Calculated properties

rhombohedral AlB$_{3}$Ga$_{3}$N$_{7}$ in R3m, no. 160 by DFT (r2SCAN) => lowest ω$_{opt}$(Γ) (< 0 if imaginary) 84.37 cm^-1
Ca4AsSe2Cl in I4/mmm by PET-OMAD-S (machine-learned potential) => average volume per atom 25.2 Å^3/atom
trigonal O$_{2}$SeY$_{2}$ in P$\bar{3}$m1, no. 164, ε_[11$\bar{2}$0] = -3%, uniaxial by hybrid DFT (HSE06) => calculated band-gap energy 3.02 eV
orthorhombic Ag$_{5}$Cu in Pmmm, no. 47 by EAM (force field) => G$_{H}$ 33.52 GPa, aggregate Young's modulus Y (VRH) 91.45 GPa, Poisson's ratio (Hill) 0.364, polycrystalline longitudinal elastic wave velocity v$_{l}$ 3.924 km s⁻¹, isotropic aggregate V$_{S}$ 1.815 km s⁻¹, elastic Debye temperature θ$_{D}$ 239.6 K
tetragonal Ag$_{2}$BeSnTe$_{4}$ in I$\bar{4}$2m, no. 121, shear strain of +2.25% between the [100] and [001] directions by hybrid DFT (HSE06) (remark: doubtful) => calculated minimum direct band gap 0.361 eV
hexagonal AuLaSi in P6$_{3}$/mmc, no. 194 by MACE-MPA-0 (machine-learned potential) => enthalpy of formation -0.86 eV per atom
monoclinic CuSe$_{2}$Y in P2/m, no. 10 by DFT (PBEsol) (remark: doubtful) => ε$_{∞}$ (isotropic average) 10.53, Tr(κ$_{L}$)/3 at room temperature 2.890 W m-1 K-1, lattice thermal conductivity (κ$_{xx}$ + κ$_{yy}$ + κ$_{zz}$)/3 at room temperature with one isotope per element 2.907 W m-1 K-1, orientationally averaged refractive index in the long-wavelength limit 3.245
tetragonal Ag$_{2}$AsNi$_{2}$P in P4mm, no. 99 by DFT (r2SCAN) => ρ$_{0λ}$ along c 11.82 10⁻¹⁶ Ω m²
hexagonal Ga$_{5}$RhZr$_{3}$ in P$\bar{6}$2m, no. 189 by vdW-DF-cx => calculated band-gap energy 0.00 eV
rhombohedral AlInS$_{3}$ in R3c, no. 161 by DFT (PBEsol) => orientationally averaged refractive index in the long-wavelength limit 2.883
Au6BSn2 in Fm-3m by DFT (PBEsol) (remark: without LO-TO splitting) => top zone-centre optical mode 432 cm^-1
tetragonal CdNi$_{2}$Sc$_{3}$ in P4/mmm, no. 123 by hybrid DFT (HSE06) => average volume per atom 17.9 Å^3/atom
orthorhombic TaW$_{2}$ in Cmmm, no. 65 by DFT (r2SCAN) => ρ 18.44 g cm⁻³, mean nearest-neighbour (NN) spacing 2.761 Å, length of lattice vector a 4.532 Å, lattice parameter b 13.60 Å, lattice constant c 3.207 Å, average W-site bond length (8 nearest neighbors) 2.772 Å
Nb8MoW in P-1 by AM05 (remark: doubtful: it includes the strain energy of another functional's geometry) => energy of mixing ΔE$_{mix}$ (reference states: Nb$_{4}$Mo and Nb$_{4}$W, both in space group I4/m) 0.622 meV/atom
tetragonal LiNaSc$_{2}$Te$_{4}$ in I$\bar{4}$, no. 82 by DFT (r2SCAN) => average volume per atom 36.4 Å^3/atom
orthorhombic MgPtSi$_{2}$Sr in F222, no. 22 by TM => average volume per atom 18.9 Å^3/atom
monoclinic GePt$_{3}$Se$_{4}$Te$_{4}$ in Cm, no. 8 by optB88-vdW (remark: doubtful: it includes the strain energy of another functional's geometry) => enthalpy of formation -0.29 eV per atom
tetragonal Hf$_{2}$PdW in P4/mmm, no. 123, ε_[110] = +1.5%, uniaxial by hybrid DFT (HSE06) => calculated band-gap energy 0.00 eV
tetragonal GeP$_{2}$Sn in I$\bar{4}$2d, no. 122 by DFT (PBEsol) (remark: doubtful: the cell is unstable against strain in DFT) => second-order elastic constant C$_{11}$ 95.13 GPa, second-order elastic constant C$_{12}$ 49.78 GPa, second-order elastic constant C$_{13}$ 34.02 GPa, second-order elastic constant C$_{33}$ 38.69 GPa, second-order elastic constant C$_{44}$ 19.62 GPa
trigonal Mo$_{2}$NiRu$_{3}$ in P3m1, no. 156, shear strain of +1.5% between the [11$\bar{2}$0] and [1$\bar{1}$00] directions by hybrid DFT (HSE06) => average DOS within approximately ±0.2 eV of the Fermi level 0.775 states/eV per atom, strain energy per atom 0.847 meV/atom, shear stress τ 1.395 GPa
TiMoSe3Te in P3m1 by rVV10 (remark: without LO-TO splitting) => top zone-centre optical mode 296 cm^-1
trigonal Au$_{2}$Ga$_{2}$MgY in P$\bar{3}$m1, no. 164 by DFT (PBEsol) => second-order elastic constant C$_{33}$ 92.78 GPa, second-order elastic constant C$_{44}$ 30.88 GPa, Drude plasma energy ħω_p averaged over directions 6.002 eV, Drude plasma frequency for light polarized in the basal plane 5.741 eV, bare c-axis plasma frequency ω$_{p}$,c 6.491 eV, ρ × λ (directional average) 10.65 10⁻¹⁶ Ω m²
L12 Pt$_{3}$Zr in Pm$\bar{3}$m, no. 221, +1.5% biaxial strain parallel to (001) by DFT (LDA) => lowest ω$_{opt}$(Γ) (< 0 if imaginary) 109.5 cm^-1
monoclinic AlCaInO$_{4}$ in P2$_{1}$/m, no. 11 by DFT (LDA) => enthalpy of formation -2.75 eV per atom